{"compound": "gaseous Ru(PH3)", "system": "name: (phosphine)ruthenium", "method": "r2SCAN-D4//ωB97X-D3(BJ)", "remark": "not checked against measurements; a species has a lower, rearranged form; a ground state's spin is unsure", "adiabatic electron affinity [eV]": 0.99}
{"compound": "gaseous HfCpMe3", "system": "name: (cyclopentadienyl)trimethylhafnium", "method": "B2GP-PLYP-D3(BJ)//ωB97X-D3(BJ)", "remark": "not checked against measurements; the ion is at best metastable", "adiabatic electron affinity [eV]": -0.31, "anion vertical detachment energy [eV]": 0.29}
{"compound": "gaseous Cu(acac)(NCMe)", "system": "name: (acetonitrile)(acetylacetonato)copper", "method": "ωB97M-V//ωB97X-D3(BJ)", "remark": "not checked against measurements; the ion is at best metastable; a dipole-bound anion wouldn't show in this basis", "adiabatic electron affinity [eV]": -0.06}
{"compound": "gaseous CF3S", "method": "ωB97M-V//ωB97X-D3(BJ)", "remark": "not checked against measurements", "adiabatic electron affinity [eV]": 3.33}
{"compound": "gaseous SMe", "system": "name: methanethiyl radical", "method": "PBE0-D3(BJ)//ωB97X-D3(BJ)", "remark": "this method's mean absolute error is over its lab check's limit", "adiabatic electron affinity [eV]": 1.69}
{"compound": "gaseous Hf(SiMe3)(OMe)3", "system": "name: trimethoxo(trimethylsilyl)hafnium", "method": "PBE0-D3(BJ)//ωB97X-D3(BJ)", "remark": "not checked against measurements; the ion is at best metastable; a dipole-bound anion wouldn't show in this basis", "adiabatic electron affinity [eV]": -0.33}
{"compound": "gaseous Zr(MeCp)2Me", "system": "name: methylbis(methylcyclopentadienyl)zirconium", "method": "PBE0-D3(BJ)//ωB97X-D3(BJ)", "remark": "not checked against measurements; a ground state's spin is unsure", "adiabatic electron affinity [eV]": 0.16, "anion vertical detachment energy [eV]": 0.22}
{"compound": "gaseous HSO2", "system": "name: hydridodioxosulfur", "method": "ωB97M-V//ωB97X-D3(BJ)", "adiabatic electron affinity [eV]": 2.57}
{"compound": "gaseous Al(iPr)3", "system": "name: triisopropylaluminium", "method": "r2SCAN-D4//ωB97X-D3(BJ)", "remark": "not checked against measurements", "adiabatic electron affinity [eV]": 0.41, "anion vertical detachment energy [eV]": 1.04}